Crystal & Symmetry & Case & Functional & Remark & Result \\
\hline
Hf$_3$ZrC$_2$N$_2$ & R3m, #160 & neutral Hf vacancy (site 3 of 3), 32-atom supercell & DFT (r2SCAN) & - & mean density of states in a window of roughly ±0.4 eV centred on E$_F$ 0.162 states/eV per atom \\
In2AlN3 & P-3m1 & (11-20) surface, 9.4 Å film & HISS & - & EA 4.48 eV \\
WCo$_3$ & - & (100)-oriented film, thickness ≈ 8 Å, indexed as {0001} in the underlying hexagonal cell, Ir substituted for the outermost Co & DFT (LDA) & - & magnetic moment per atom 0.15 μB/atom \\
TiVO$_3$ & R3c, #161 & - & OFR2 & not the ground state & largest on-site spin moment 2.213 μB \\
orthorhombic BaSiO$_3$ & - & (001) surface, film thickness 18.7 Å & DFT-PBEsol & - & theoretical band gap 4.03 eV \\
PtHg & P4/mmm, #123 & (110) surface, film thickness 12.6 Å & SG4 & doubtful: it includes the strain energy of another functional's geometry & γ$_{surf}$ 1.17 J m⁻² \\
BaSrCdAs$_2$ & Cmc2$_1$, #36 & - & DFT (r2SCAN) & - & formation enthalpy -1.19 eV/atom \\
Ga$_3$AlN$_4$ & R3m, #160 & neutral Ga vacancy (site 2 of 3), pure-element reservoirs, 32-atom supercell & SevenNet-l3i5 (machine-learned potential) & - & defect formation enthalpy ΔH$_f$ 7.20 eV \\
KICl2 & C2/c & (001) surface, 8.7 Å film & sX-LDA & - & ionization potential 7.13 eV \\
HfZrAu$_2$Ge$_4$ & P4mm, #99 & Al replacing Ge (next to 4 Au and 4 Hf), 1 in every 16 substituted & DFT-PBEsol & - & mean density of states in a window of roughly ±0.4 eV centred on E$_F$ 0.425 states/eV per atom \\
Sn$_3$Te & P4/mmm, #123 & S replacing Te, 1 in every 8 substituted & r²SCAN+D3(BJ) & - & energy of substitution -0.41 eV \\
L12 Au$_3$Cu & - & Ag replacing Au, 1 in every 24 substituted & DFT-PBEsol & - & mean density of states in a window of roughly ±0.4 eV centred on E$_F$ 0.296 states/eV per atom \\
MgYCoCu$_3$ & R3m, #160 & - & r²SCAN-L & - & formation enthalpy -0.15 eV/atom \\
Ag$_5$Cu & P$\bar{3}$m1, #164 & (10$\bar{1}$0) surface, film thickness 12.3 Å & DFT (r2SCAN) & - & work function φ 4.25 eV \\
PtAu$_5$ & Cmmm, #65 & (010) surface, film thickness 6.0 Å & HSE03 & doubtful: it includes the strain energy of another functional's geometry & γ$_{surf}$ 1.03 J m⁻² \\
HfZr$_2$N$_3$ & P$\bar{6}$m2, #187 & neutral N vacancy (site 3 of 3), pure-element reservoirs, 48-atom supercell & r²SCAN+SOC & doubtful: it includes the strain energy of another functional's geometry & defect formation enthalpy ΔH$_f$ 3.69 eV \\
BaCaZnBi2 & Cmc21 & - & DFT (r2SCAN) & - & m$_e$* 0.26 mₑ \\
Ti$_5$Zn$_2$Al & I4/mmm, #139 & Nb replacing Ti (next to 4 Al and 8 Ti), 1 in every 20 substituted & DFT (LDA) & - & mean density of states in a window of roughly ±0.4 eV centred on E$_F$ 1.040 states/eV per atom \\
CaHgBr$_2$ & R$\bar{3}$m, #166 & (11$\bar{2}$0) surface, film thickness 10.4 Å & hybrid DFT (HSE06) & doubtful: the result may owe much to the strain of another method's geometry & EA 2.18 eV \\
HfCuAl$_5$ & P4/mmm, #123 & - & optB88-vdW & - & mean density of states in a window of roughly ±0.4 eV centred on E$_F$ 0.419 states/eV per atom \\
ZrTaW$_4$ & P6$_3$mc, #186 & - & DFT (r2SCAN) & - & volume per atom 17.9 A^3/atom \\
BaCu3S3 & R-3 & neutral S vacancy, 28-atom cell, from the pure elements & DFT (r2SCAN) & - & defect formation enthalpy ΔH$_f$ 1.73 eV \\
TiWCN & P3, #143 & neutral Ti vacancy (site 1 of 3), 36-atom supercell & hybrid DFT (HSE06) & - & mean density of states in a window of roughly ±0.4 eV centred on E$_F$ 0.252 states/eV per atom \\
HfZr$_2$PtAuNiAl$_3$ & Imm2, #44 & - & hybrid DFT (HSE06) & - & mean density of states in a window of roughly ±0.4 eV centred on E$_F$ 0.398 states/eV per atom; alloy formation enthalpy from the Amm2 parent compounds HfZr$_2$Pt$_2$NiAl$_3$ and HfZr$_2$Au$_2$NiAl$_3$ 11.86 meV/atom \\